[HSE06 on r2SCAN geometries] a-InGaZnO₄ (cooling rate 270 K/ps), Zn atom (bonded to 4 O at 1.89 to 2.07 Å), melt-quench model no. 2, without defects (remark: such values missed their lab check; a learned potential made the glass): ⁶⁷Zn C_Q = 29.2 MHz